Simulation summary

## reaction Mo(PhEt)2* → Mo(cyclo[C(CHCH3)CHCHCHCHCH])(PhEt)* + H* on Mo(110) precovered with 9.1 NH per nm², 1.75 nm² cell, PhEt: ethylbenzene
RPBE//rev-vdW-DF2 results
remark: the program warned about an electronic state; the layer rearranges into a higher form than its reference, and a lower one may exist; the reactant is unbound in this method, so this means little
barrier height from the adsorbed reactant to the transition state: 2.23 eV

## the reaction cyclo[C(CC)CHCHC(CH)CHCH]* → cyclo[C(C)CHCHC(CC)CHCH]* + H* on Ru(0001)
optB88-vdW//rev-vdW-DF2 results
remark: the same calculation in rev-vdW-DF2 missed its lab check
barrier height from the adsorbed reactant to the transition state: 0.60 eV

## the reaction CH3C* → CH2C* + H* on Rh(111)
rev-vdW-DF2 results
remark: this method missed its lab check
barrier height from the adsorbed reactant to the transition state: 0.87 eV

## dissociation of adsorbed CCHCHO into adsorbed CCHCO and H on Ir(111)
optB88-vdW//rev-vdW-DF2 results
remark: the same calculation in rev-vdW-DF2 missed its lab check
barrier height from the adsorbed reactant to the transition state: 0.71 eV